With G0W0@ωB97X-D3(BJ)//ωB97X-D3(BJ), we obtain for gaseous ZnEt(NiPr2) (name: (diisopropylamido)(ethyl)zinc) a binding energy of occupied level 1 (counted from the highest, with levels of like energy grouped) of 7.5 eV.
Calculations on gaseous Zn(allyl)Cl (name: (allyl)chlorozinc) with G0W0@ωB97X-D3(BJ)//ωB97X-D3(BJ) yield a binding energy of occupied level 1 (counted from the highest, with levels of like energy grouped) of 9.2 eV.
Calculations on gaseous Nb(NtBu)Br (name: bromo(tert-butylimido)niobium) with G0W0@ωB97X-D3(BJ)//ωB97X-D3(BJ) (remark: not checked against measurements) yield a binding energy of occupied level 1 (counted from the highest, with levels of like energy grouped) of 7.2 eV, a binding energy of occupied level 2 (counted from the highest, with levels of like energy grouped) of 7.3 eV, a binding energy of occupied level 3 (counted from the highest, with levels of like energy grouped) of 9.5 eV, a binding energy of occupied level 4 (counted from the highest, with levels of like energy grouped) of 9.7 eV, a binding energy of occupied level 5 (counted from the highest, with levels of like energy grouped) of 10.4 eV and a binding energy of occupied level 6 (counted from the highest, with levels of like energy grouped) of 10.5 eV.
Calculations on gaseous SnF2(NH2)2 (name: diamidodifluorotin) with G0W0@ωB97X-D3(BJ)//ωB97X-D3(BJ) yield a binding energy of occupied level 1 (counted from the highest, with levels of like energy grouped) of 11.1 eV.